Simulation summary

With Boltzmann equation in PBEsol, we obtain for GaAlP2 (P-4m2) (temperature: 300, grain: 20) an average lattice thermal conductivity at room temperature from the Boltzmann transport equation (PBEsol) of 46.14 W/mK, a PBEsol Boltzmann-transport lattice thermal conductivity κ_l along the lowest-κ direction at room temperature of 39.60 W/mK, a PBEsol-BTE phonon thermal conductivity anisotropy factor (maximum/minimum) at room temperature of 1.25, a mean relative phonon linewidth at room temperature (BTE, PBEsol) of 0.59 %, a ratio of off-diagonal to total phonon thermal conductivity at room temperature in a PBEsol BTE calculation of 0.14 % and a directionally averaged κ_L at room temperature for 20 nm grains from the PBEsol phonon BTE of 6.77 W/mK.

With r²SCAN, we obtain for CeRu4As12 (Im-3) a bulk elastic modulus of 137 GPa.

With r²SCAN, we obtain for the lanthanum mercury oxide La3HgO2 (C2/m, #12) a volumetric mass density of 6.51 g cm⁻³, an energy above the convex hull of competing phases of 42 meV per atom, a cohesive energy E_c of 5.20 eV/atom and a density of states at the Fermi level of 0.56 per eV per atom.

Calculations on hR24-WB3 (R-3m, #166) with G0W0@r2SCAN yield a G0W0 quasiparticle lifetime of electrons 2 eV above the Fermi level of 13.7 fs, a λ_IMFP of electrons at an energy of 2 eV (G0W0) of 5.9 nm, a λ_IMFP of electrons at an energy of 5 eV (G0W0) of 1.6 nm, a quasihole lifetime at 2 eV from one-shot GW of 22.6 fs and a hole λ_inel (2 eV, G₀W₀) of 8.0 nm.

Calculations on intermetallic Y2Ni2Al (Immm, #71) (temperature: 800) with PET-MAD, by classical dynamics yield a linear thermal expansivity α averaged over 300–800 K in MD with a foundation potential of 14.2 ppm/K.

With r2SCAN, with independent particles, we obtain for the silver vanadium sulfide AgVS2 (P63/mmc, #194) a film k at 193 nm of 1.77 and a film RI at 193 nm of 1.19.

Calculations on SrCaO4 (C2, #5) with r²SCAN yield an ε_∞ (r2SCAN) of 3.14.

With r2SCAN, from the Fermi surface, we obtain for Hf3Ge2 (P4/mbm) a mean free-carrier plasma frequency ω_pl of 3.45 eV.